Simulation summary

Compound; Symmetry; Case; Functional; Remark; Result
tetragonal GaRh2Ta; I4/mmm, tetragonal; -; r2SCAN meta-GGA; doubtful; "intraband plasma frequency ωp (isotropic average) 2.933 eV; intraband plasma energy for polarisation parallel to the basal plane 1.749 eV; ρλ perpendicular to the c-axis 58.08 10⁻¹⁶ Ω m²"
orthorhombic GeLi2Se3; Imm2, orthorhombic; +1% biaxial strain in the (001) plane; rSCAN; -; V/N 23.8 A^3/atom